Computed values

Compound	System	Method	Remark	Mean Ir–Ir back-bond ICOHP before modification (intact bonds, lifted surface Ir bonded to 4 added O) [eV]	Average ICOHP of the intact back bonds to Ir after modification, for a lifted surface Ir atom bonded to 4 added O [eV]
clean Ir(111) surface after uptake of 23.6 O atoms/nm²	surface area of 0.76 nm² per cell	r2SCAN+rVV10	a rebuilt layer, which a real surface needn't reach; from a provisional projection; r2SCAN+rVV10's magnetism here may be an artefact	-1.57	-1.43